Cl2 H1 Lu1 (R3m, rhombohedral)
functional: r2SCAN+rVV10
formation enthalpy: -2.04 eV per atom

Ag1 La1 O2 (R3̄m, rhombohedral), temperature: 300
functional: DFT-r2SCAN
four-phonon scattering rate of heat-carrying phonons normalized to their total rate at room temperature (Boltzmann equation, r2SCAN functional): 14 %
Λ_50 at room temperature (phonon BTE, r2SCAN): 36.9 nm